{"formula": "CdSn2As2", "sg": "R-3m", "case": "Mg-for-Cd substitution (Mg_Cd), 25% Mg doping", "xc": "r²SCAN", "remark": "doubtful", "c-axis lattice parameter [angstrom]": 25.80}
{"formula": "WTiO4", "sg": "I-4m2", "case": "N substituting for O (next to 2 Ti and 1 W), 25% N", "xc": "r²SCAN", "c-axis lattice parameter [angstrom]": 9.483, "mean dopant-site bond length (CN = 3) [angstrom]": 1.952, "volume change per atom [%]": 8.477}
{"formula": "Pb2Cd2SnS5", "sg": "R-3m", "case": "F-for-S substitution (F_S) (next to 3 Cd and 3 Pb), 1/20 substitution", "xc": "r²SCAN", "c-axis lattice parameter [angstrom]": 52.66, "mean dopant-site bond length (CN = 6) [angstrom]": 2.882, "volume change per atom [%]": 0.957}
{"formula": "SrMg2AuGa", "sg": "I4mm", "case": "Ag substituting for Mg, 1 in 10", "xc": "r²SCAN", "c-axis lattice parameter [angstrom]": 11.98, "mean dopant-site bond length (CN = 8) [angstrom]": 2.949, "volume change per atom [%]": -1.050}
{"formula": "cupric oxide", "sg": "P42/mmc", "case": "Bi-for-Cu substitution (Bi_Cu), 1/16 substitution", "xc": "r²SCAN", "c-axis lattice parameter [angstrom]": 5.184, "mean dopant-site bond length (CN = 4) [angstrom]": 2.313, "volume change per atom [%]": 4.508}
{"formula": "Pd9GaSn2", "sg": "P4/mmm", "case": "Zn-for-Pd substitution (Zn_Pd) (site 4 of 4), 5.56% Zn doping", "xc": "r²SCAN", "c-axis lattice parameter [angstrom]": 11.92, "mean dopant-site bond length (CN = 12) [angstrom]": 2.776, "volume change per atom [%]": -0.090}
{"formula": "Yb3Pd4", "sg": "R-3", "xc": "r²SCAN", "c-axis lattice parameter [angstrom]": 5.722}
{"formula": "PtN2O2", "sg": "R-3m", "case": "Au-for-Pt substitution (Au_Pt), 1/7 substitution", "xc": "r2SCAN+rVV10", "remark": "doubtful", "c-axis lattice parameter [angstrom]": 23.59}
{"formula": "KSn2I5", "sg": "Fmmm", "case": "In substituting for Sn, 1 in 8", "xc": "r²SCAN", "c-axis lattice parameter [angstrom]": 15.72, "mean dopant-site bond length (CN = 8) [angstrom]": 3.396, "volume change per atom [%]": 0.045}
{"formula": "Pd9NiSn2", "sg": "P4/mmm", "case": "Cd-for-Pd substitution (Cd_Pd) (site 2 of 4), 5.56% Cd doping", "xc": "PBEsol", "c-axis lattice parameter [angstrom]": 11.89, "mean dopant-site bond length (CN = 12) [angstrom]": 2.848}
{"formula": "CaIn6Sn", "sg": "P4/mmm", "case": "Cd substituting for In (site 1 of 2), 1 in 24", "xc": "r²SCAN", "c-axis lattice parameter [angstrom]": 4.392, "mean dopant-site bond length (CN = 12) [angstrom]": 3.321, "volume change per atom [%]": -0.424}
{"formula": "Ca3AuSn3Ge2", "sg": "P31m", "case": "Sc-for-Ca substitution (Sc_Ca), 1/9 substitution", "xc": "r²SCAN", "c-axis lattice parameter [angstrom]": 4.407, "mean dopant-site bond length (CN = 11) [angstrom]": 3.278, "volume change per atom [%]": -0.990}
{"formula": "infinite-layer CaCuO2", "case": "Ta-for-Ca substitution (Ta_Ca), 1/8 substitution", "xc": "r²SCAN", "c-axis lattice parameter [angstrom]": 3.175, "volume change per atom [%]": 1.556}
{"formula": "Ta2W2MoN5", "sg": "P-6m2", "xc": "r²SCAN", "remark": "doubtful: the cell's symmetry or starting geometry may have kept it from a lower structure", "c-axis lattice parameter [angstrom]": 14.40}
{"formula": "Chevrel phase CaMo6S8", "case": "I-for-S substitution (I_S) (next to 1 Ca and 3 Mo), 6.25% I doping", "xc": "r²SCAN", "c-axis lattice parameter [angstrom]": 11.04, "mean dopant-site bond length (CN = 4) [angstrom]": 2.908, "volume change per atom [%]": 6.430}
{"formula": "YGe2TaO8", "sg": "I-4m2", "case": "S-for-O substitution (S_O) (site 1 of 2), 12.5% S doping", "xc": "PBEsol", "c-axis lattice parameter [angstrom]": 6.348, "average distance from the dopant atom to the nearest neighboring atom [angstrom]": 2.090, "volume change per atom [%]": 9.872}
{"formula": "alpha-germanium telluride", "sg": "R3m", "case": "Na-for-Ge substitution (Na_Ge), 1/16 substitution", "xc": "r²SCAN", "remark": "doubtful", "c-axis lattice parameter [angstrom]": 11.07}
{"formula": "CaCu2O2", "sg": "I41/amd", "case": "Co substituting for Cu, 12.5% Co", "xc": "r²SCAN", "c-axis lattice parameter [angstrom]": 9.221, "mean dopant-site bond length (CN = 2) [angstrom]": 1.813, "volume change per atom [%]": 4.572}
{"formula": "Nb5Te4", "sg": "I4/m", "case": "Sb-for-Nb substitution (Sb_Nb) (7-fold site), 1/15 substitution", "xc": "PBEsol", "c-axis lattice parameter [angstrom]": 3.914, "mean dopant-site bond length (CN = 7) [angstrom]": 2.910, "volume change per atom [%]": 5.571}
{"formula": "SrPdBi2O6", "sg": "R3", "case": "Cu-for-Pd substitution (Cu_Pd), 1/4 substitution", "xc": "r²SCAN", "remark": "doubtful: the cells may differ in a second way, such as a distortion that only some of them made, so their differences needn't come from the stated change", "c-axis lattice parameter [angstrom]": 14.94, "volume change per atom [%]": -0.258}
{"formula": "Bi2STeCl2", "sg": "P3m1", "case": "Sb-for-Te substitution (Sb_Te), 25% Sb doping", "xc": "r2SCAN+D3(BJ)", "remark": "doubtful: the k-mesh, or the interpolation on it, may be too coarse", "c-axis lattice parameter [angstrom]": 12.54, "mean dopant-site bond length (CN = 3) [angstrom]": 3.060, "volume change per atom [%]": -0.498}
{"formula": "GeSb4Se4", "sg": "P-3m1", "case": "Pb-for-Ge substitution (Pb_Ge), 1/4 substitution", "xc": "r2SCAN+rVV10", "remark": "doubtful", "c-axis lattice parameter [angstrom]": 16.91}
{"formula": "zirconium molybdate", "sg": "P-3m1", "xc": "HSE06+D3", "remark": "doubtful: two programs disagree under rVV10", "c-axis lattice parameter [angstrom]": 6.079}
{"formula": "WVS3Se", "sg": "P3m1", "case": "I-for-S substitution (I_S) (site 1 of 6), 1/18 substitution", "xc": "r2SCAN+D3(BJ)", "remark": "doubtful", "c-axis lattice parameter [angstrom]": 24.83}